According to DFT-PBE, the cubic MnTe2 (001) surface in Fd-3m (t_film = 10.9 Å) has a spin polarisation near the Fermi level of 45.56 % and a largest spin moment on one atom of 3.305 μB.
At the DFT-PBEsol level, a neutral arsenic vacancy (next to 1 As, 2 Os and 1 Ru) in monoclinic OsRuAs4 in P2/m (24-atom supercell) (remark: doubtful) shows a net spin moment of the cell of 0.326 μB and a largest spin moment on one atom of 0.031 μB.